Relaxed structures from a DFT study of these cases:
- a Ga dangling bond (backed by three N) with added H near the interface of Si3N4 on GaN(1-100)
- a Ga dangling bond (backed by three N) near the interface of Si3N4 on GaN(1-100)

They can include metastable forms and reference structures, such as a clean host or a free molecule. Learned potentials proposed many of the starting structures, and made any amorphous part.

A periodic cell (Ga80H19N150Si50, charge +1), relaxed in r2SCAN:
299
Lattice="12.7344 0 0 0 10.3688 0 -0.7444 -0.0573 24.4299" pbc="T T T"
Ga 4.679 2.416 0.446
Ga 7.778 2.587 0.444
Ga 10.935 2.439 0.516
N 4.551 4.46 0.533
N 1.419 9.603 0.62
Ga 1.462 2.524 0.655
N 1.287 4.57 0.698
N 7.684 4.601 0.703
N 10.837 9.687 0.692
N 10.821 4.455 0.754
Ga 1.269 7.683 0.901
Ga 4.543 7.745 0.934
Ga 10.827 7.723 0.924
N 4.727 9.684 0.863
Ga 7.698 7.711 0.957
N 7.758 9.649 0.981
N 9.334 1.949 1.54
Ga 12.534 10.334 1.504
N 3.089 1.924 1.602
N 12.537 1.918 1.554
N 6.247 1.987 1.581
Ga 2.948 5.127 1.569
Ga 3.022 10.333 1.635
Ga 9.346 0.012 1.726
Ga 6.095 5.12 1.685
Ga 9.269 5.132 1.734
Ga 12.435 5.138 1.685
Ga 6.211 0.052 1.796
N 2.899 7.078 1.763
N 6.092 7.057 1.844
N 12.408 7.096 1.846
N 9.271 7.071 1.868
Ga 12.517 2.539 3.423
Ga 3.023 2.553 3.439
Ga 9.328 2.559 3.431
N 2.968 4.508 3.441
N 12.517 9.718 3.42
Ga 6.176 2.569 3.45
N 6.122 4.507 3.514
N 9.299 4.498 3.549
N 12.488 4.491 3.514
N 2.966 9.691 3.481
N 9.345 9.715 3.55
Ga 2.93 7.731 3.567
Ga 6.116 7.75 3.619
Ga 9.285 7.755 3.622
Ga 12.464 7.766 3.602
N 6.158 9.71 3.593
Ga 10.952 -0.004 4.398
N 1.394 1.921 4.366
N 4.587 1.928 4.414
N 7.757 1.935 4.412
N 10.929 1.935 4.383
Ga 1.371 5.126 4.384
Ga 4.532 5.149 4.43
Ga 10.904 5.139 4.449
Ga 1.365 10.342 4.371
Ga 4.544 10.347 4.443
Ga 7.709 5.155 4.458
N 1.323 7.089 4.502
N 4.508 7.103 4.504
N 7.702 7.106 4.531
N 10.887 7.099 4.508
Ga 7.754 10.357 4.468
Ga 1.403 2.532 6.223
Ga 10.922 2.543 6.245
N 1.417 4.492 6.235
N 1.354 9.684 6.243
Ga 4.577 2.568 6.26
Ga 7.743 2.572 6.264
N 4.557 4.52 6.275
N 7.725 4.52 6.291
N 10.916 4.5 6.289
Ga 1.419 7.757 6.276
Ga 4.539 7.753 6.322
Ga 7.702 7.753 6.341
Ga 10.817 7.821 6.251
N 4.535 9.704 6.275
N 7.747 9.705 6.286
N 10.942 9.736 6.254
Ga 6.144 -0.01 7.168
Ga 9.334 -0.01 7.179
N -0.196 1.931 7.185
N 2.976 1.927 7.189
N 6.157 1.943 7.211
N 9.341 1.935 7.196
Ga -0.169 4.977 7.165
Ga 2.982 5.143 7.213
Ga 9.309 5.141 7.221
Ga 6.14 5.159 7.227
N 2.926 7.102 7.24
N 9.31 7.106 7.241
Ga -0.205 10.35 7.194
Ga 2.952 10.346 7.191
N 12.381 7.05 7.291
N 6.116 7.114 7.251
H 11.573 6.669 7.806
Ga 2.992 2.587 9.039
N -0.196 4.485 9.029
N -0.173 9.725 9.037
N 2.964 9.715 9.019
N 6.156 9.729 8.977
N 9.349 9.692 8.983
Ga -0.185 2.526 9.065
Ga 6.169 2.598 9.07
Ga 9.346 2.565 9.054
N 2.991 4.536 9.055
N 6.153 4.54 9.063
N 9.305 4.515 9.061
Ga 9.285 7.744 9.082
Ga 2.97 7.766 9.067
Ga 6.14 7.776 9.083
Ga -0.192 7.817 9.172
Ga 4.577 0.04 9.88
Ga 7.757 -0.008 9.88
N 10.912 7.06 9.93
Ga 10.924 10.312 9.925
Ga 1.42 -0.021 10.017
N 1.429 1.922 9.998
N 10.949 1.889 9.972
N 4.561 1.997 10.01
N 7.767 1.953 9.998
Ga 1.39 5.133 9.972
Ga 10.92 5.093 9.959
Ga 4.588 5.178 10.025
Ga 7.716 5.162 10.049
N 1.376 7.098 9.969
N 4.544 7.13 9.987
N 7.706 7.113 10.037
N 7.764 9.69 11.641
N 4.621 9.784 11.647
N 10.952 9.587 11.689
Ga 1.467 2.533 11.85
Ga 10.981 2.464 11.839
N 10.911 4.407 11.754
N 1.412 4.477 11.788
Ga 10.83 7.646 11.775
Ga 1.312 7.742 11.786
Ga 4.499 7.827 11.793
Ga 7.807 2.603 11.867
Ga 4.573 2.679 11.881
N 4.616 4.624 11.886
N 7.668 4.554 11.904
Ga 7.657 7.768 11.904
N 1.439 9.698 11.862
Ga 6.233 0.055 12.552
N -0.298 6.967 12.633
Ga 9.364 10.151 12.629
N 6.181 1.976 12.652
Ga -0.227 4.968 12.719
N 2.871 7.107 12.715
Ga 3.149 -0.026 12.779
N 9.39 1.739 12.79
N -0.09 1.853 12.752
Ga 9.338 4.964 12.795
Ga 2.952 5.174 12.774
N 9.277 6.946 12.768
Ga -0.224 10.25 12.762
N 6.012 7.375 12.937
N 3.041 1.934 12.979
Ga 6.13 5.306 13.053
H 6.172 2.153 13.66
H 11.958 9.887 14.14
Si 2.68 7.991 14.242
N 3.85 9.178 14.151
N 8.967 9.205 14.21
N -0.309 4.042 14.35
Si -0.292 7.425 14.305
N 9.304 3.887 14.371
N 3.17 4.351 14.419
Si 5.461 8.566 14.37
N 6.376 9.983 14.376
Si 9.586 2.196 14.516
Si -0.099 2.383 14.465
Si 9.283 7.549 14.453
N 1.064 8.455 14.612
Si 2.917 2.666 14.655
N 6.027 5.002 14.993
N 10.888 7.52 14.968
N 11.173 1.778 15.128
Si 7.881 10.05 15.192
N 1.406 2.146 15.395
N 0.299 6.284 15.411
Si 4.483 4.425 15.527
N 8.431 6.329 15.493
H 11.175 0.867 15.572
N 8.585 1.238 15.629
N 2.883 7.15 15.694
N 4.28 2.653 15.803
N 5.578 7.579 15.757
Si 9.185 4.688 15.858
Si -0.355 4.826 15.852
Si 6.77 6.315 16.04
H 10.944 7.297 15.956
Si 1.28 7.44 16.097
H 7.33 3.519 16.439
N 10.783 4.854 16.513
N 7.694 9.049 16.549
Si 4.2 7.115 16.698
H 6.716 8.819 16.698
N 2.23 0.106 16.891
N 8.251 3.568 16.878
N 4.268 5.371 16.987
Si 1.62 1.752 17.142
H 1.594 4.864 17.113
N 0.65 4.507 17.233
Si 8.648 1.891 17.302
Si 4.429 2.236 17.47
N 0.793 8.017 17.567
H 9.909 9.772 17.577
Si 1.039 9.718 17.847
N 6.615 6.258 17.897
N 12.045 9.948 17.935
N 4.787 0.594 18.025
Si 8.537 9.47 17.953
N 2.852 2.517 18.138
Si 10.863 5.344 18.124
N 3.846 8.097 18.083
Si 3.431 9.84 18.099
N 5.626 3.286 18.236
N 7.741 0.67 18.308
N 0.235 2.003 18.266
N 10.101 2.121 18.276
Si 5.376 5.088 18.251
N 10.9 7.039 18.297
Si 12.079 8.213 18.466
Si 11.5 1.048 18.703
Si 0.371 3.704 18.723
H 2.325 6.199 18.86
Si 6.211 0.273 19.029
N 9.332 5.134 18.973
N 8.462 8.081 18.966
N 11.579 4.227 19.243
N 2.087 9.846 19.235
Si 6.861 7.508 19.277
Si 9.964 3.523 19.412
Si 9.537 6.842 19.387
Si 3.417 6.997 19.413
N 6.043 9.003 19.413
N 4.758 5.847 19.706
Si 5.799 2.77 19.906
Si 2.762 2.881 19.859
N 1.571 4.165 19.915
H 7.512 4.353 19.892
N -0.15 8.359 20.076
H 5.319 8.927 20.124
N 11.04 0.45 20.357
N 6.016 1.173 20.51
N 4.315 3.263 20.505
Si 1.48 8.925 20.514
N 6.961 3.84 20.586
N 2.821 7.832 20.815
N 9.453 2.832 20.933
N 2.113 1.807 20.999
H 12.073 3.349 20.954
N 9.979 6.884 21.007
N 6.883 7.211 21.002
Si 4.774 4.798 21.112
H 10.697 6.183 21.209
Si 11.868 9.5 21.164
H 7.038 6.254 21.284
H 2.762 1.121 21.36
N -0.636 2.526 21.546
Si 1.743 4.974 21.46
Si 10.619 1.704 21.55
N 0.69 9.779 21.803
Si 8.024 3.231 21.875
N 3.343 5.216 21.877
Si 0.956 2.312 22.148
Si 5.883 1.006 22.294
N 1.146 6.384 22.353
Si 9.781 7.823 22.384
Si 6.93 8.259 22.436
H 11.554 3.884 22.475
Si 2.612 7.441 22.502
N 10.977 9.055 22.535
N 8.508 9.027 22.641
N 1.213 3.91 22.662
N 5.57 4.838 22.691
N 5.732 9.579 22.669
N 7.115 2.098 22.906
N 8.439 4.6 22.859
N 11.443 4.831 22.864
N 2.679 9.173 23.114
N 10.137 1.318 23.194
N 4.425 1.25 23.307
Si 0.322 5.185 23.42
Si 4.063 5.283 23.432
Si 9.825 10.017 23.38
Si 1.207 10.072 23.38
Si 6.982 5.328 23.523
Si 4.176 9.915 23.531
N 1.015 1.381 23.563
Si 9.944 5.152 23.576
N 6.883 7.026 23.647
N 9.889 6.815 23.731
N 3.726 6.913 23.691
H 0.013 6.81 24.082
H 6.952 9.85 24.425

A periodic cell (Ga80H19N150Si50, charge +1), relaxed in r2SCAN:
299
Lattice="12.7344 0 0 0 10.3688 0 -0.7444 -0.0573 24.4299" pbc="T T T"
Ga 4.684 2.424 0.448
Ga 7.786 2.592 0.449
Ga 10.943 2.443 0.523
N 4.555 4.468 0.534
N 1.423 9.607 0.619
Ga 1.466 2.53 0.658
N 1.291 4.575 0.701
N 7.691 4.606 0.706
N 10.844 9.69 0.693
N 10.828 4.459 0.757
Ga 1.275 7.688 0.909
Ga 10.836 7.727 0.932
Ga 4.552 7.75 0.932
N 4.734 9.69 0.86
Ga 7.713 7.714 0.965
N 7.769 9.653 0.984
N 9.341 1.951 1.544
Ga 12.54 10.338 1.514
N 3.094 1.932 1.602
N 12.543 1.922 1.559
N 6.253 1.992 1.58
Ga 2.95 5.136 1.576
Ga 3.029 10.341 1.635
Ga 9.357 0.014 1.733
Ga 6.102 5.127 1.686
Ga 9.277 5.137 1.741
Ga 12.442 5.144 1.696
Ga 6.22 0.057 1.793
N 2.91 7.087 1.759
N 6.102 7.063 1.841
N 9.283 7.076 1.881
N 12.415 7.102 1.854
Ga 12.521 2.546 3.431
Ga 3.024 2.565 3.442
Ga 6.183 2.575 3.45
Ga 9.339 2.56 3.438
N 2.968 4.519 3.448
N 12.527 9.724 3.425
N 6.127 4.513 3.515
N 12.492 4.497 3.521
N 2.976 9.704 3.477
N 9.306 4.499 3.554
Ga 2.935 7.741 3.567
Ga 6.129 7.755 3.616
Ga 9.311 7.756 3.644
Ga 12.479 7.768 3.618
N 6.167 9.716 3.59
N 9.356 9.717 3.555
Ga 1.376 -0.01 4.373
N 1.399 1.941 4.373
N 4.593 1.937 4.412
N 7.762 1.938 4.412
N 10.936 1.933 4.395
Ga 1.371 5.148 4.404
Ga 4.535 5.159 4.426
Ga 4.553 10.356 4.435
Ga 10.962 10.354 4.417
Ga 7.764 -0.009 4.466
Ga 10.91 5.146 4.458
Ga 7.716 5.158 4.459
N 1.351 7.106 4.496
N 4.521 7.112 4.496
N 7.712 7.108 4.529
N 10.905 7.101 4.537
Ga 1.387 2.573 6.229
N 1.374 9.717 6.232
Ga 4.579 2.58 6.254
Ga 7.75 2.573 6.263
Ga 10.93 2.564 6.251
N 1.38 4.528 6.265
N 4.553 4.531 6.276
N 7.724 4.52 6.294
N 10.912 4.515 6.303
Ga 10.899 7.747 6.333
Ga 1.365 7.765 6.301
Ga 4.548 7.76 6.306
Ga 7.721 7.757 6.334
N 4.545 9.714 6.27
N 7.754 9.71 6.285
N 10.952 9.704 6.265
Ga -0.199 -0.012 7.169
Ga 2.955 -0.001 7.159
Ga 6.152 -0.005 7.159
N -0.198 1.934 7.186
N 2.976 1.946 7.181
N 6.158 1.948 7.21
N 9.346 1.931 7.196
Ga -0.22 5.135 7.197
Ga 9.309 5.149 7.224
Ga 2.972 5.157 7.204
Ga 6.141 5.167 7.22
N 2.95 7.121 7.242
N 6.127 7.122 7.246
N 9.306 7.103 7.249
Ga 9.351 10.348 7.17
N -0.221 7.107 7.255
H 1.266 6.806 8.859
Ga -0.201 2.531 9.045
Ga 2.997 2.575 9.025
Ga 9.338 2.563 9.046
N -0.207 4.49 9.044
Ga 3.093 7.83 9.028
Ga 12.318 7.829 9.031
N -0.2 9.724 9.027
N 2.971 9.745 9.008
N 6.155 9.731 8.973
N 9.341 9.688 8.984
Ga 6.171 2.602 9.061
N 2.994 4.528 9.058
N 6.15 4.543 9.06
N 9.294 4.509 9.065
Ga 9.253 7.736 9.074
Ga 6.158 7.778 9.07
Ga 7.754 -0.007 9.878
Ga 4.588 0.059 9.874
N 1.379 7.045 9.854
Ga 10.907 10.324 9.924
N 1.42 1.92 9.992
N 10.941 1.894 9.975
N 4.563 2.004 10.011
N 7.761 1.952 10.001
Ga 1.391 4.995 10.007
Ga 10.905 5.088 9.957
Ga 4.589 5.171 10.021
Ga 7.711 5.156 10.048
N 10.853 7.048 9.955
N 4.57 7.128 9.994
N 7.693 7.107 10.046
Ga 1.397 10.34 9.982
N 7.756 9.688 11.642
N 4.619 9.785 11.636
N 10.937 9.587 11.689
Ga 10.968 2.46 11.838
N 1.406 4.446 11.821
N 10.897 4.402 11.758
Ga 10.802 7.65 11.776
Ga 1.272 7.75 11.776
Ga 4.503 7.831 11.79
N 1.419 9.679 11.824
Ga 1.461 2.496 11.855
Ga 7.799 2.6 11.866
Ga 4.57 2.675 11.878
N 4.611 4.621 11.884
N 7.658 4.551 11.907
Ga 7.646 7.765 11.903
Ga 6.228 0.055 12.553
N -0.307 6.953 12.6
Ga 9.351 10.149 12.635
N 6.174 1.974 12.656
Ga -0.247 4.945 12.723
N 2.839 7.098 12.661
N 9.38 1.737 12.794
N -0.1 1.838 12.755
Ga 9.326 4.959 12.8
Ga 2.953 5.162 12.773
N 9.26 6.943 12.772
Ga -0.246 10.243 12.754
Ga 3.149 10.332 12.764
N 6.002 7.369 12.939
N 3.035 1.918 12.979
Ga 6.127 5.298 13.055
H 6.166 2.152 13.663
N 3.844 9.152 14.123
H 11.958 9.874 14.139
Si 2.671 7.974 14.215
N 8.96 9.202 14.22
Si -0.295 7.41 14.282
N 9.298 3.884 14.376
N -0.322 4.029 14.354
N 3.169 4.343 14.417
Si 5.459 8.554 14.364
N 6.365 9.976 14.376
Si 9.576 2.192 14.521
Si -0.107 2.37 14.471
Si 9.272 7.545 14.453
N 1.059 8.443 14.579
Si 2.912 2.657 14.658
N 10.886 7.503 14.944
N 6.024 4.997 14.994
N 11.163 1.766 15.129
Si 7.869 10.048 15.198
N 1.4 2.142 15.396
N 0.299 6.273 15.389
Si 4.482 4.418 15.528
N 8.426 6.328 15.496
H 11.163 0.858 15.58
N 8.573 1.236 15.632
N 2.877 7.14 15.671
N 4.276 2.647 15.803
N 5.57 7.572 15.752
Si 9.181 4.686 15.863
Si -0.359 4.821 15.852
H 10.951 7.285 15.933
Si 6.766 6.314 16.045
Si 1.274 7.435 16.079
H 7.327 3.519 16.449
N 10.78 4.858 16.514
N 7.677 9.047 16.554
Si 4.189 7.109 16.688
H 6.698 8.829 16.709
N 2.229 0.105 16.884
N 8.249 3.565 16.884
N 4.26 5.367 16.984
Si 1.619 1.751 17.147
H 1.594 4.863 17.111
N 0.648 4.512 17.233
Si 8.645 1.889 17.308
Si 4.427 2.234 17.472
N 0.783 8.017 17.546
H 9.901 9.765 17.57
Si 1.037 9.716 17.838
N 6.61 6.256 17.895
N 12.043 9.95 17.931
N 4.785 0.592 18.023
Si 8.53 9.467 17.954
N 2.851 2.516 18.139
Si 10.86 5.348 18.126
N 3.836 8.092 18.07
Si 3.43 9.838 18.095
N 5.624 3.286 18.233
N 7.738 0.667 18.312
N 0.234 2.006 18.267
N 10.101 2.121 18.276
Si 5.37 5.087 18.25
N 10.896 7.043 18.295
Si 12.076 8.214 18.462
Si 11.5 1.049 18.705
Si 0.372 3.708 18.726
H 2.321 6.201 18.86
Si 6.207 0.271 19.034
N 9.33 5.136 18.974
N 8.456 8.079 18.967
N 11.578 4.23 19.24
N 2.083 9.842 19.226
Si 6.855 7.507 19.282
Si 9.964 3.525 19.414
Si 9.534 6.844 19.392
Si 3.414 6.998 19.412
N 6.032 9.001 19.413
N 4.757 5.85 19.704
Si 5.801 2.772 19.906
Si 2.763 2.885 19.863
N 1.573 4.169 19.915
H 7.515 4.355 19.892
N -0.148 8.361 20.07
H 5.324 8.928 20.14
N 11.041 0.45 20.357
N 6.015 1.175 20.51
N 4.318 3.268 20.501
Si 1.482 8.928 20.513
N 6.965 3.841 20.584
N 2.823 7.837 20.812
N 9.456 2.833 20.934
N 2.119 1.81 21.004
H 12.072 3.362 20.963
N 9.979 6.888 21.01
N 6.881 7.214 21.006
Si 4.777 4.801 21.114
H 10.694 6.183 21.213
Si 11.87 9.499 21.164
H 7.042 6.259 21.291
H 2.781 1.147 21.384
N -0.631 2.527 21.537
Si 1.745 4.98 21.465
Si 10.623 1.706 21.552
N 0.692 9.78 21.802
Si 8.028 3.235 21.879
N 3.346 5.213 21.879
Si 0.957 2.318 22.15
Si 5.887 1.01 22.298
N 1.152 6.392 22.355
Si 9.783 7.826 22.389
Si 6.934 8.263 22.443
H 11.555 3.891 22.48
Si 2.616 7.451 22.503
N 10.981 9.056 22.535
N 8.511 9.031 22.643
N 1.21 3.917 22.663
N 5.576 4.844 22.69
N 5.736 9.584 22.669
N 7.12 2.102 22.907
N 8.444 4.605 22.86
N 11.445 4.838 22.864
N 2.682 9.181 23.111
N 10.143 1.321 23.195
N 4.428 1.256 23.305
Si 0.324 5.195 23.426
Si 4.068 5.29 23.433
Si 9.832 10.021 23.384
Si 1.208 10.077 23.38
Si 6.988 5.332 23.527
Si 4.18 9.921 23.532
N 1.014 1.386 23.563
Si 9.948 5.156 23.582
N 9.892 6.819 23.736
N 3.736 6.922 23.684
N 6.89 7.029 23.652
H 0.014 6.808 24.091
H 6.967 9.854 24.427

A periodic cell (Ga80H19N150Si50, charge +1), relaxed in r2SCAN:
299
Lattice="12.7344 0 0 0 10.3688 0 -0.7444 -0.0573 24.4299" pbc="T T T"
H 7.722 9.906 0.001
Ga 4.691 2.422 0.441
Ga 7.791 2.588 0.444
Ga 10.945 2.439 0.515
N 4.564 4.466 0.528
N 1.429 9.606 0.618
Ga 1.471 2.529 0.652
N 1.296 4.574 0.698
N 7.697 4.603 0.702
N 10.849 9.687 0.693
N 10.831 4.455 0.751
Ga 1.282 7.686 0.898
Ga 4.568 7.749 0.92
Ga 10.841 7.724 0.925
N 4.744 9.689 0.858
Ga 7.724 7.71 0.966
N 7.778 9.648 0.987
N 9.345 1.946 1.543
Ga 12.545 10.336 1.504
N 3.101 1.931 1.595
N 12.547 1.92 1.553
N 6.259 1.989 1.578
Ga 2.96 5.132 1.564
Ga 3.039 10.341 1.626
Ga 9.364 0.009 1.736
Ga 6.108 5.123 1.683
Ga 9.281 5.131 1.735
Ga 12.444 5.139 1.684
N 2.923 7.083 1.737
Ga 6.228 0.054 1.793
N 6.112 7.06 1.842
N 12.418 7.097 1.846
N 9.296 7.07 1.888
Ga 12.524 2.541 3.422
Ga 3.035 2.564 3.432
Ga 6.187 2.571 3.448
Ga 9.34 2.552 3.434
N 2.977 4.517 3.437
N 12.534 9.719 3.42
N 6.132 4.509 3.512
N 9.308 4.493 3.549
N 12.493 4.492 3.512
Ga 2.964 7.739 3.536
N 2.986 9.701 3.468
Ga 9.321 7.749 3.65
Ga 6.141 7.752 3.617
Ga 12.488 7.766 3.601
N 6.176 9.713 3.591
N 9.366 9.708 3.561
Ga 1.386 -0.002 4.352
N 1.405 1.941 4.357
N 4.597 1.934 4.409
N 7.767 1.932 4.412
N 10.941 1.919 4.39
Ga 1.378 5.135 4.386
Ga 10.91 5.132 4.446
Ga 4.541 5.158 4.423
N 1.369 7.098 4.445
Ga 10.974 10.343 4.415
Ga 4.56 10.353 4.436
Ga 7.718 5.151 4.459
N 4.531 7.111 4.494
N 7.725 7.102 4.536
Ga 7.769 10.354 4.47
N 10.933 7.092 4.563
Ga 1.398 2.549 6.219
Ga 10.92 2.532 6.246
N 1.38 4.506 6.242
Ga 1.452 7.813 6.196
N 1.382 9.734 6.216
Ga 4.579 2.577 6.254
Ga 7.746 2.567 6.265
N 4.55 4.529 6.269
N 7.718 4.516 6.293
N 10.882 4.487 6.28
Ga 4.557 7.758 6.315
Ga 7.721 7.751 6.344
Ga 10.859 7.763 6.334
N 4.547 9.712 6.269
N 7.759 9.702 6.288
N 10.969 9.686 6.279
Ga 2.965 -0.002 7.179
Ga 6.151 -0.008 7.166
N -0.197 1.93 7.184
N 2.978 1.946 7.183
N 6.157 1.945 7.209
N 9.343 1.92 7.197
Ga 12.488 4.998 7.162
Ga 9.298 5.133 7.231
Ga 2.967 5.155 7.196
Ga 6.134 5.161 7.224
N 2.942 7.12 7.214
N 6.133 7.116 7.249
Ga -0.184 10.35 7.191
Ga 9.348 10.341 7.184
N -0.107 7.043 7.266
N 9.326 7.092 7.264
H 0.697 6.776 7.854
Ga 2.978 2.597 9.032
N -0.224 4.489 9.026
N 2.969 4.548 9.046
Ga 2.947 7.778 9.046
N -0.199 9.724 9.036
N 2.949 9.726 9.007
N 6.143 9.731 8.975
N 9.335 9.686 8.99
Ga -0.199 2.531 9.06
Ga 6.156 2.599 9.067
Ga 9.332 2.559 9.054
N 6.134 4.542 9.061
N 9.283 4.507 9.066
Ga 9.255 7.737 9.097
Ga 6.119 7.777 9.08
Ga 12.411 7.825 9.191
Ga 4.562 0.046 9.873
Ga 7.74 -0.009 9.881
N 1.318 7.109 9.93
Ga 10.904 10.323 9.93
Ga 1.403 -0.024 10.008
N 1.414 1.923 9.991
N 10.936 1.894 9.975
N 4.546 2.002 10.005
N 7.752 1.952 9.999
Ga 1.366 5.133 9.969
Ga 10.897 5.091 9.957
Ga 4.566 5.184 10.017
N 10.853 7.05 9.963
N 4.515 7.136 9.977
N 7.676 7.11 10.043
Ga 7.694 5.159 10.052
N 7.75 9.691 11.643
N 4.607 9.788 11.64
N 10.938 9.59 11.692
Ga 1.453 2.533 11.844
Ga 10.967 2.468 11.842
N 10.894 4.409 11.756
N 1.395 4.479 11.784
Ga 1.291 7.741 11.764
Ga 10.805 7.65 11.798
Ga 4.48 7.831 11.785
Ga 7.792 2.603 11.868
Ga 4.558 2.682 11.875
N 4.6 4.628 11.879
N 7.652 4.554 11.906
Ga 7.637 7.769 11.908
N 1.423 9.697 11.853
Ga 6.216 0.057 12.551
N -0.313 6.969 12.631
Ga 9.349 10.154 12.632
N 6.165 1.978 12.651
Ga -0.244 4.969 12.719
N 2.848 7.109 12.7
Ga 3.134 -0.025 12.772
N 9.376 1.741 12.792
N -0.103 1.854 12.75
Ga 9.321 4.964 12.799
Ga 2.937 5.175 12.769
N 9.254 6.946 12.778
Ga -0.236 10.252 12.76
N 5.991 7.376 12.933
N 3.027 1.936 12.974
Ga 6.113 5.307 13.049
H 6.154 2.156 13.658
N 3.836 9.176 14.142
H 11.95 9.89 14.14
Si 2.665 7.991 14.231
N 8.955 9.207 14.214
N -0.317 4.043 14.349
Si -0.302 7.426 14.303
N 9.294 3.888 14.374
N 3.161 4.352 14.415
Si 5.447 8.566 14.365
N 6.362 9.983 14.375
Si 9.574 2.197 14.518
Si -0.109 2.383 14.465
Si 9.269 7.551 14.46
N 1.052 8.457 14.61
Si 2.907 2.666 14.651
N 6.017 5.003 14.99
N 10.878 7.521 14.967
N 11.162 1.779 15.127
Si 7.867 10.052 15.193
N 1.397 2.146 15.393
N 0.289 6.286 15.41
Si 4.474 4.425 15.523
N 8.422 6.33 15.499
H 11.165 0.868 15.571
N 8.573 1.238 15.631
N 2.874 7.148 15.684
N 4.272 2.653 15.799
N 5.569 7.579 15.752
Si 9.178 4.689 15.862
Si -0.36 4.826 15.851
Si 6.761 6.316 16.039
H 10.936 7.297 15.955
Si 1.272 7.441 16.093
H 7.325 3.52 16.449
N 10.778 4.855 16.514
N 7.68 9.05 16.55
Si 4.19 7.115 16.691
H 6.703 8.82 16.701
N 2.227 0.107 16.889
N 8.248 3.567 16.884
N 4.26 5.371 16.984
Si 1.617 1.753 17.141
H 1.59 4.867 17.111
N 0.648 4.508 17.232
Si 8.645 1.89 17.304
Si 4.426 2.237 17.465
N 0.791 8.017 17.566
H 9.904 9.767 17.571
Si 1.037 9.719 17.845
N 6.61 6.258 17.893
N 12.042 9.949 17.936
N 4.786 0.595 18.022
Si 8.531 9.468 17.95
N 2.851 2.518 18.135
Si 10.861 5.346 18.125
N 3.841 8.096 18.077
Si 3.429 9.841 18.096
N 5.624 3.287 18.229
Si 5.372 5.088 18.246
N 7.739 0.668 18.31
N 0.234 2.005 18.267
N 10.1 2.12 18.276
N 10.898 7.041 18.297
Si 12.078 8.213 18.466
Si 11.5 1.049 18.703
Si 0.372 3.706 18.723
H 2.326 6.198 18.862
Si 6.208 0.271 19.029
N 9.331 5.135 18.975
N 8.456 8.079 18.964
N 11.579 4.228 19.242
N 2.086 9.847 19.232
Si 6.855 7.507 19.278
Si 9.964 3.524 19.411
Si 9.534 6.843 19.388
Si 3.418 6.998 19.41
N 6.037 9.002 19.413
N 4.761 5.85 19.703
Si 5.802 2.771 19.899
Si 2.764 2.884 19.857
N 1.573 4.168 19.914
H 7.516 4.353 19.886
N -0.148 8.359 20.076
H 5.32 8.929 20.131
N 11.043 0.451 20.359
N 6.018 1.175 20.507
N 4.319 3.265 20.498
Si 1.483 8.925 20.512
N 6.965 3.841 20.58
N 2.825 7.835 20.812
N 9.457 2.832 20.933
N 2.117 1.809 20.997
H 12.076 3.353 20.953
N 9.98 6.888 21.007
N 6.884 7.214 21.005
Si 4.782 4.797 21.108
H 10.698 6.185 21.207
Si 11.872 9.5 21.165
H 7.042 6.258 21.287
H 2.767 1.125 21.36
N -0.632 2.53 21.544
Si 1.751 4.977 21.461
Si 10.623 1.706 21.551
N 0.696 9.778 21.802
Si 8.029 3.234 21.873
N 3.352 5.21 21.875
Si 0.959 2.316 22.146
Si 5.891 1.009 22.292
N 1.16 6.388 22.357
Si 9.786 7.824 22.386
Si 6.936 8.262 22.44
H 11.562 3.89 22.472
Si 2.623 7.449 22.5
N 10.984 9.054 22.537
N 8.514 9.03 22.642
N 1.217 3.913 22.661
N 5.583 4.841 22.685
N 5.742 9.584 22.668
N 7.124 2.101 22.904
N 8.448 4.603 22.855
N 11.451 4.837 22.862
N 2.688 9.179 23.113
N 10.144 1.319 23.195
N 4.433 1.256 23.302
Si 0.33 5.19 23.42
Si 4.076 5.288 23.427
Si 9.833 10.018 23.381
Si 1.214 10.075 23.378
Si 6.993 5.331 23.522
Si 4.187 9.921 23.528
N 1.017 1.383 23.56
Si 9.951 5.154 23.575
N 9.892 6.817 23.733
N 3.752 6.922 23.674
N 6.897 7.028 23.653
H 0.014 6.813 24.082
